DFT results

crystal & symmetry & case & method & remark & zero-phonon line (ZPL) for electron capture at q = +1 [eV] & Franck–Condon relaxation energy on electron trapping by the +1 charge state [eV] & mean phonon energy of the q → q − 1 electron-capture transition with q = +1 [meV] & classical electron capture barrier for charge state +1 [eV] & vertical emission energy for radiative electron capture by the +1 state [eV] & emission FWHM at room temperature for electron capture in charge state +1 [eV] \\
\hline
In(NO$_3$)$_3$ & Cc & oxygen vacancy, on the 4a site, fractional coordinates 0.52, 0.47, 0.71 & r2SCAN with HSE06 band edges & further charges may be stable & 4.29 & 2.01 & 99 & 0.65 & 2.28 & 1.08 \\